Calculated properties

the aqueous reaction H2O + GeH(GeH3)2(SiH3) → GeH(OH)(GeH3)2 + SiH4 (undissociated molecules at 1 mol/L in pure water, no explicit solvent) was studied in r2SCAN-D4/SMD//B3LYP-D4 (remark: checked against only a few measurements), where its G(products) − G(reactants) at 25 °C equals 4.3 kJ mol⁻¹. the reaction H3PO4 + Ti(OH)3(OHf(OH)3) → P(O)(OH)2(OHf(OH)3) + Ti(OH)4 in water (1 molar in pure water, molecules treated as undissociated, explicit solvent omitted) was studied in DLPNO-CCSD(T)/CBS//B3LYP-D4 plus ωB97M-V/SMD solvation (remark: checked against only a few measurements), where its G(products) − G(reactants) at 25 °C equals -2.3 kJ mol⁻¹. Within ωB97M-V/SMD//B3LYP-D4, the formation of SiCl(NH2)3 and SiH3(NHSiH3) from HCl and Si(NH2)3(N(SiH3)2) in an aqueous medium (1 molar in pure water, molecules treated as undissociated, explicit solvent omitted) (remark: checked against only a few measurements) is found to have a G(products) − G(reactants) at 25 °C of -44.9 kJ mol⁻¹ and a reaction electronic energy of -30.4 kJ mol⁻¹. Within ωB97M-V/SMD//B3LYP-D4, the aqueous reaction HF + H16Si10 (SMILES [SiH2]1[SiH]2[SiH2][SiH]3[SiH2][SiH]1[SiH2][SiH]([SiH2]2)[SiH2]3) → H17FSi10 (SMILES F[SiH2][SiH]1[SiH2][SiH]2[SiH2][SiH2][SiH2][SiH]([SiH2]1)[SiH2]2) (1 molar in pure water, molecules treated as undissociated, explicit solvent omitted) (remark: checked against only a few measurements; the continuum hydrates HF too weakly) is found to have a G(products) − G(reactants) at 25 °C of -63.1 kJ mol⁻¹ and a reaction electronic energy of -90.4 kJ mol⁻¹. the reaction Si(OH)2(CH3)(NHSiH3) + H2O → Si(OH)3(CH3) + SiH3(NH2) in aqueous solution (1 molar in pure water, molecules treated as undissociated, explicit solvent omitted) was studied in ωB97M-V/SMD//B3LYP-D4 (remark: checked against only a few measurements), where its G(products) − G(reactants) at 25 °C equals -37.6 kJ mol⁻¹ and its reaction electronic energy equals -25.1 kJ mol⁻¹. the reaction H2O2 + Si2H6 → H2O + SiH2(OH)(SiH3) in aqueous solution (1 molar in pure water, molecules treated as undissociated, explicit solvent omitted) was studied in r2SCAN-D4/SMD//B3LYP-D4 (remark: checked against only a few measurements), where its G(products) − G(reactants) at 25 °C equals -401.0 kJ mol⁻¹. the aqueous reaction Si(CH3)3(OCH2CH3) + H2O → CH3CH2OH + Si(OH)(CH3)3 (undissociated molecules at 1 mol/L in pure water, no explicit solvent) was studied in ωB97M-V/SMD//B3LYP-D4 (remark: checked against only a few measurements), where its G(products) − G(reactants) at 25 °C equals -8.8 kJ mol⁻¹ and its reaction electronic energy equals 4.7 kJ mol⁻¹. Within ωB97M-V/SMD//B3LYP-D4, the reaction SiF2(SiH3)2 + H2O2 → SiF2(SiH3)(OSiH3) + H2O in aqueous solution (1 molar in pure water, molecules treated as undissociated, explicit solvent omitted) (remark: checked against only a few measurements) is found to have a G(products) − G(reactants) at 25 °C of -549.8 kJ mol⁻¹ and a reaction electronic energy of -565.6 kJ mol⁻¹.